First-principles data

Formula  System  Method  Remark  Result
asymmetric Σ9 [11̄0] tilt boundary in face-centred cubic copper with boundary plane (11 11 1̄) in one grain and (1̄1̄1) in the other  -  RPBE  not checked against measurements  work of separation 1.78 J/m²
Σ73 (1 1 12)[1-10] symmetric tilt grain boundary in bcc Mo  -  PBEsol  not checked against measurements; may depend on the cell's size  work of separation 5.59 J/m²
fcc Ir(111)/O/fcc Ir(111) junction with 15.6 O atoms per nm²  listed from the bottom up, close-packed rows parallel, the two leads twinned  RPBE  the same calculation in r2SCAN missed its lab check; an idealized interface; the parted faces rebuild; a lower structure may exist  work of separation (at the weakest cut) 0.98 J/m²
Σ57(227)[11̄0] STGB in bcc W  -  RPBE  not checked against measurements  work of separation 4.60 J/m²
the Σ99 (557)[1-10] symmetric tilt grain boundary in fcc Al  -  RPBE  not checked against measurements  work of separation 1.24 J/m²